{"compound": "bixbyite In2O3", "space_group": "Ia-3", "system": "Mo on In's site next to interstitial O, charge 0, spin 1/2, on the In site with 6 O at a mean 2.19 Å, about C1 symmetry, nucleus: In with 6 O at 2.13 to 2.24 Å, 3.42 Å from the atom with the most spin", "method": "r2SCAN on HSE06 geometries", "¹¹⁵In nuclear quadrupole coupling constant [MHz]": 123, "net spin within the atom's Voronoi cell [electrons]": 0.009}
{"compound": "GaInO4Zn", "space_group": "P2/m", "system": "vanadium substituting for gallium, Ga and Zn ordered in rows, charge 0, spin 1, about Cs symmetry, nucleus: In with 6 O at 2.16 to 2.23 Å, 3.64 Å from the atom with the most spin", "method": "r2SCAN on HSE06 geometries", "¹¹⁵In nuclear quadrupole coupling constant [MHz]": 181, "net spin within the atom's Voronoi cell [electrons]": 0.002}
{"compound": "OZn", "system": "indium–nitrogen defect pair (In_{Zn}–N_{O}), charge +1, spin 1/2, about C1 symmetry, nucleus: In with 3 O at 2.05 to 2.07 Å and 1 N at 2.07 Å, part of the defect, 2.07 Å from the atom with the most spin", "method": "DD-PBE0 on HSE06 geometries", "¹¹⁵In nuclear quadrupole coupling constant [MHz]": -162, "net spin within the atom's Voronoi cell [electrons]": -0.004}
{"compound": "β-Ga2O3", "space_group": "C2/m", "system": "indium–sulfur defect pair (In_{Ga}–S_{O}), charge +1, spin 1/2, on the O site with 3 Ga at a mean 1.91 Å and the Ga site with 6 O at a mean 2.00 Å, about C1 symmetry, nucleus: In with 5 O at 2.06 to 2.18 Å and 1 S at 2.53 Å, part of the defect, 2.53 Å from the atom with the most spin", "method": "PBEsol on HSE06 geometries", "remark": "this charge is never the stable one", "¹¹⁵In nuclear quadrupole coupling constant [MHz]": 101, "net spin within the atom's Voronoi cell [electrons]": 0.038}